Q: What does HSE06 on r²SCAN geometries give for a Ga atom (neighbours O at 1.83, 1.89, 1.91, 1.92 and 2.11 Å; nearest metal Ga at 2.71 Å; 4.63 Å from the defect) at an O vacancy (charge +1; the missing O was bonded to 2 Ga and 1 Zn; nearest metals Zn at 1.4 Å, Ga at 2.1 Å, Ga at 2.5 Å, Ga at 2.7 Å and Ga at 3.3 Å) in amorphous Ga-Zn oxide (Ga:Zn = 1:2) (remark: a learned potential made the glass; this form is never the stable one in HSE06)?
A: The local s spin magnetization inside the PAW sphere is 0.002 electrons, the p-projected spin density integrated over the atomic PAW sphere is 0.000 electrons and the local d spin magnetization in the PAW sphere is 0.001 electrons.

Task: estimate the TASK on r²SCAN geometries result for GaAs (F-43m) with Zr on 3.12% of the Ga sites (6.9×10²⁰ cm⁻³) (periodic array of neutral dopants, at the undoped r2SCAN lattice, no spin-orbit coupling) (remark: not checked against measurements).
Answer: Ec(L) − E_CBM in the undoped host 0.337 eV and change in L-valley energy upon doping, measured from the conduction band edge -0.003 eV

Q: What does HSE06 ΔSCF on r²SCAN geometries give for an O atom (neighbours In at 2.21 Å (which has 5 O), In at 2.29 Å (5 O), In at 2.31 Å (5 O), In at 2.39 Å (5 O); 1.84 Å from the defect) at an O vacancy (charge +2; the missing O was bonded to 4 In and 1 Zn; nearest metals In at 2.3 Å, In at 2.3 Å, Zn at 2.4 Å, In at 2.4 Å and In at 2.5 Å) in a-InZnO (In:Zn = 2:1) (remark: not checked against measurements; a learned potential made the glass; without the cell's charged background, about 0.2 eV higher per unit of positive charge)?
A: The O 1s BE shift vs. mean O BE of the defect-free film is 0.51 eV.

Q: What does ωB97M-V/C-PCM//B3LYP-D4 give for the aqueous cleavage of the Si-Ge bond of Si(GeH3)(OH)2-GeH3 (a cluster model of SiGe) by F⁻ (no further explicit waters, etchant at 1 mol/L, associative path) (remark: this method missed its lab check; with so few waters the separated reactants lie too high, so the etchant seems too reactive)?
A: The Gibbs free energy of the reactant complex relative to the separated reactants at 25 °C is -40.8 kJ/mol, the free energy of the Si–F bond-forming transition state TS1 relative to the isolated reactants at 25 °C is -24.4 kJ/mol, the Gibbs free energy of the first intermediate (adduct) relative to the separated reactants at 25 °C is -63.5 kJ/mol, the ΔG(IM2) relative to isolated reactants (bond cleaved, new group on central atom, T = 25 °C) is -80.2 kJ/mol, the free energy of the H-transfer transition state TS3 relative to the isolated reactants at 25 °C is -62.1 kJ/mol and the G_rel of the product complex (25 °C, reference: infinitely separated reactants) is -115.4 kJ/mol.

Q: What does r²SCAN+rVV10 give for the ligand transfer F* + Ga(CH3)3 → CH3* + GaF(CH3)2, which hands CH3 to a top Sn atom (originally bonded to 6 F) on (001) SnF4 surface (simulation cell with a 1.65 nm² cross-section parallel to the surface) (remark: this method missed its lab check on barriers)?
A: The transition-state energy relative to the separated reactants is -0.15 eV and the reverse reaction barrier with the products still adsorbed is 2.17 eV.

Task: estimate the HSE06 on r²SCAN+rVV10 geometries result for ZrO2 in the polar orthorhombic (Pca2₁) phase with anion-site N (3.12%) and compensating vacancies on 1.56% of the O sites ((111) film strained 0% biaxially, Zr32O61N2 model cell, uniform switching in which each polar layer turns spacer and each spacer turns polar).
Answer: calculated energy gap (at the transition state) 4.39 eV

Q: What does rev-vdW-DF2 give for the decomposition of surface-bound SiH2Cl2 to surface-bound SiH2Cl and Cl on Si-terminated Mo3Si(110) bearing an Cl precoverage of 8.9 per nm² (1.35 nm² of surface per periodic cell) (remark: the layer rearranges into a higher form than its reference, and a lower one may exist; DFT didn't follow the whole path)?
A: The transition-state Cl–Si bond length for the bond being broken is 2.53 angstrom, the magnitude of the imaginary frequency at the transition state in the rigid-slab approximation is 175 1/cm, the net Bader charge of the adsorbate at the transition state is -0.34 e and the zero-point vibrational energy correction to the forward reaction barrier is -0.02 eV.

Q: What does r²SCAN+rVV10 give for the ligand transfer O* + CF4 → O-CF3* + F*, which hands F to a top Ti atom (originally bonded to 5 O) on bare anatase TiO2(101) (1.55 nm² cell) (remark: not checked against measurements)?
A: The Ea from the adsorbed state is 2.38 eV, the transition-state energy relative to the separated reactants is 2.06 eV, the backward reaction barrier is 3.43 eV and the Ea,overall (largest rise from any state to a later one) is 2.38 eV.

Task: estimate the DFT (LDA) result for a SnS-type SiGeSeTe monolayer with Si and Se on top and Ge and Te on the bottom (with the polar displacement along the diagonal, on its own relaxed lattice) (remark: not checked against measurements; the gap closes away from the polar form, so it's sensitive to the k-mesh; the gap closes, so it's sensitive to the k-mesh).
Answer: energy difference ΔE relative to the polar phase 18.71 meV per 4-atom cell

Q: What does DFT (PBEsol) give for the band of the antisymmetric Si-F stretch of F bonded to Mo and Si (one mode per cell) at the reacting site before the step F* + SiF3* → SiF4 (earlier: SiF4 dissociates at its bond to F) on clean Mo(110) (cell covering 1.1 square nanometres) (remark: such values missed their lab check in r2SCAN+rVV10)?
A: The harm. freq. is 677 1/cm.

Q: What does DFT (LDA) give for Co substituting for Al at the Σ7 (321)[-111] symmetric tilt grain boundary in CsCl-type RuAl (1.0 solute atoms per nm²)?
A: The Co dopant magnetic moment is 0.97 Bohr magnetons.

Task: estimate the RPBE//r²SCAN+rVV10 result for the reaction Zr(NEtMe)4 → Zr(NEtMe)3* + NEtMe* (dissociative adsorption) on bare α-Al2O3(0001) (calculated in a cell of 1.37 square nanometers) (remark: r2SCAN+rVV10 missed its lab check on barriers).
Answer: activation energy Ea measured from the adsorbed state 0.59 eV, transition-state energy relative to the separated reactants -1.97 eV and ΔE‡_rev 0.15 eV